Q: What does AM05 give for BaCa$_2$La$_3$Ge$_3$Sn$_3$ (space group No. 5) (remark: doubtful: it includes the strain energy of another functional's geometry)?
A: The energy of mixing from CaLaGeSn and BaLaGeSn in the Amm2 structure is 12.31 meV/atom.